Calculated properties

monoclinic Hf<sub>2</sub>InN<sub>2</sub> (P2/m, monoclinic) / LDA / near-Fermi-level density of states (DOS, window half-width ≈ 0.4 eV): 0.283 states/eV per atom
rhombohedral CdZn<sub>5</sub>Te<sub>6</sub> (R3m, rhombohedral) / HSE06 / calculated electronic band gap: 1.89 eV